{"formula": "chalcopyrite AIS", "sg": "I-42d", "case": "point defect Se_In, 1/8 substitution", "xc": "DFT-PBEsol", "remark": "doubtful", "net spin magnetization integrated over the cell [μ_B]": 0.333, "maximum spin magnetic moment on a single atom [μ_B]": 0.067}
{"formula": "Pt2GeSn", "sg": "Pmmn", "xc": "r²SCAN+SOC", "calculated electronic band gap [eV]": 0.00}
{"formula": "Ga4Al2AsSb5", "sg": "P1", "case": "point defect In_Ga (site 2 of 4), 1/12 substitution", "xc": "M08-HX", "calculated maximum gap around the Fermi energy [eV]": 2.820, "calculated energy of the lowest unoccupied state relative to the highest occupied state [eV]": 2.820}
{"formula": "TiNiCu4Al2", "sg": "Pmmm", "xc": "r²SCAN+rVV10", "DOS within ~0.4 eV of EF [states/eV per atom]": 0.534}
{"formula": "Ba2SrIn2As2P2", "sg": "Cm", "xc": "DFT-PBEsol", "remark": "doubtful: the gap is so narrow that the bands may be inverted", "hole eff. mass (directional harmonic avg.) [m0]": 0.531}
{"formula": "Zr4N3", "sg": "C2/m", "xc": "DFT-PBEsol", "DOS within ~0.4 eV of EF [states/eV per atom]": 0.365}
{"formula": "MoPd2", "sg": "I4/mmm", "case": "neutral point defect V_Mo, 27 atoms per supercell", "xc": "DFT-r2SCAN", "mean outward NN displacement Δr around the defect [Å]": -0.012, "maximum atomic displacement in the host lattice [Å]": 0.054}
{"formula": "CeCoGeH", "case": "(100) film, about 10 Å thick, with Y for the outermost Ce", "xc": "DFT-r2SCAN", "calculated electronic band gap [eV]": 0.00}
{"formula": "VIr2Al8", "sg": "Immm", "case": "point defect Si_Al (next to 7 Al, 3 Ir and 1 V), 1/32 substitution", "xc": "DFT-r2SCAN", "substitution energy E_sub [eV]": 0.46}
{"formula": "Zr3Ti4As4", "sg": "Immm", "case": "point defect Ge_As (8-fold site), 12.5% Ge substitution", "xc": "DFT-HSE06", "DOS within ~0.4 eV of EF [states/eV per atom]": 0.453}
{"formula": "CrAlSe3", "sg": "P21/m", "case": "free-standing 2D crystal, 2-layer-thick film", "xc": "revTPSS", "maximum spin magnetic moment on a single atom [μ_B]": 3.021}
{"formula": "(110) Fe2Al surface", "sg": "I41/amd", "case": "6.3 Å thick layer", "xc": "DFT-r2SCAN", "work function φ [eV]": 4.14}